First-principles data

1. LaFe3Si2 (P6/mmm, no. 191): rSCAN cell volume per atom 15 A^3/atom